{"formula": "Sc7Ir2Te2", "sg": "Imm2", "xc": "r2SCAN", "modulus of rigidity [GPa]": 35.4, "elastic modulus (E) [GPa]": 93.4, "negative ratio of transverse to axial strain": 0.32, "calculated density [g/cm3]": 6.53, "bulk modulus [GPa]": 84.3, "universal anisotropy factor AU": 0.44}